According to TASK, an O vacancy near the interface of amorphous SiO2 on amorphous InGaZnO4 (1.2 Å into the amorphous InGaZnO4 from interface 2, at a site bonded to 3 In) (remark: one site in one model; includes a wider rearrangement of the stack; not converged with the cell's size; a lower structure may be missing; the same calculation in HSE06 missed its lab check) has a transition level above valence band of amorphous InGaZnO4 (+2/0) of 1.02 eV.
According to HISS, oxygen vacancy with 2 incorporated hydrogen atoms near the interface of amorphous Al2O3 on amorphous InGaZnO4 (1.5 Å into the amorphous InGaZnO4 from interface 1) (remark: one site in one model; the glass itself may hold the carrier; the passivant doesn't stay bonded at the defect; includes a wider rearrangement of the stack; the same calculation in HSE06 missed its lab check) has a transition level above valence band of amorphous InGaZnO4 (+4/+2) of 3.03 eV.